First-principles data

Formula  Space group  System  Method  DOS at E$_{F}$ [states/(eV atom)]
Ta (tantalum metal)  #229  random distribution of Sb on the Ta sublattice, 12.0 defects per 100 lattice sites  DFT (PBEsol)  0.93
OsSi (osmium monosilicide)  #221  freestanding 3.95 nm (110) film, 19-layer slab  PBEsol + non-self-consistent spin-orbit coupling on rescaled r2SCAN geometries  0.219